DFT results

With r²SCAN, we obtain for rhombohedral Fr<sub>2</sub>AlTe<sub>3</sub>O<sub>12</sub> in R-3m a magnetization of 0.045 T and a spin polarisation P(E<sub>F</sub>) of -100 %.
Calculations on hexagonal Sc<sub>6</sub>IrSb<sub>2</sub> in P-62m with r²SCAN yield a magnetization of 0.18 T and a spin polarisation P(E<sub>F</sub>) of 29 %.
With r²SCAN, we obtain for triclinic RbPd(SO<sub>4</sub>)<sub>2</sub> in P-1 a magnetization of 0.066 T.
With r²SCAN, we obtain for orthorhombic MoNi<sub>14</sub>Rh in Amm2 a magnetization of 0.59 T and a spin polarisation P(E<sub>F</sub>) of -61 %.
With r²SCAN, we obtain for orthorhombic Zr<sub>3</sub>Ti<sub>2</sub>Rh<sub>3</sub> in Immm a magnetization of 0.096 T and a spin polarisation P(E<sub>F</sub>) of 4 %.
With r²SCAN, we obtain for NbFe3 in R-3m a magnetization of 1.34 T and a spin polarisation P(E<sub>F</sub>) of -7 %.
Calculations on monoclinic Sr<sub>8</sub>Ag<sub>2</sub>Zn in Cm with r²SCAN yield a magnetization of 0.009 T and a spin polarisation P(E<sub>F</sub>) of -28 %.
Calculations on hexagonal CeHSe in P6<sub>3</sub>/mmc with r²SCAN yield a magnetization of 0.20 T.
Calculations on orthorhombic Ag<sub>8</sub>MnSe<sub>6</sub> in Pmn2<sub>1</sub> with r²SCAN yield a magnetization of 0.10 T and a spin polarisation P(E<sub>F</sub>) of 99 %.
Calculations on MnNiCuZn in F-43m with r²SCAN yield a magnetization of 1.01 T and a spin polarisation P(E<sub>F</sub>) of -32 %.
With r²SCAN+U, we obtain for Na2TlMnF8 in C2/m a magnetization of 0.28 T.
Calculations on monoclinic Tl<sub>2</sub>CrPuS<sub>4</sub> in P2/m with r²SCAN yield a magnetization of 0.48 T and a spin polarisation P(E<sub>F</sub>) of 100 %.
With r²SCAN+U, we obtain for orthorhombic Ce<sub>2</sub>TiO<sub>5</sub> in Pnma a magnetization of 0.19 T.
With r²SCAN+U, we obtain for rhombohedral Co<sub>2</sub>ScSnO<sub>6</sub> in R3 a magnetization of 0.33 T.
Calculations on monoclinic Ca<sub>2</sub>MgNpO<sub>6</sub> in P2<sub>1</sub>/c with r²SCAN yield a magnetization of 0.092 T.
Calculations on tetragonal Mn<sub>3</sub>RhPt<sub>12</sub> in P4/mmm with r²SCAN yield a magnetization of 0.093 T and a spin polarisation P(E<sub>F</sub>) of -14 %.